First-principles data

C28H2O10N28S4 [C2/m] | G₀W₀@r²SCAN | computed Eg,dir − Eg (G0W0, no excitonic effects): 0.00 eV
magnesium hexafluorosilicate (MgSiF6) [R-3] | G₀W₀@r²SCAN | computed Eg,dir − Eg (G0W0, no excitonic effects): 0.00 eV
La4SbO4I [C2/m] | G₀W₀@r²SCAN | computed Eg,dir − Eg (G0W0, no excitonic effects): 0.10 eV
RbB2F7 [C2] | G₀W₀@r²SCAN | computed Eg,dir − Eg (G0W0, no excitonic effects): 0.00 eV